| Formula | System | Theory | Ligand carboxyl O–B Wiberg bond order | Wiberg bond index (WBI) for B–N(amine) | min. B–O(hydroxo) Wiberg bond order (WBO) | WBI_max(B–OH) |
|---|---|---|---|---|---|---|
| aqueous [B(C2H4NO2)(C2H5NO2)(OH)2] | tetrahedral, singlet, ligand bound by 1 amine N and 1 carboxyl O, protonated at amine N; ligand, in any protonation state: glycinate | ωB97M-V/SMD//B3LYP-D4 with no outer waters | 0.62 | 0.61 | 0.89 | 0.90 |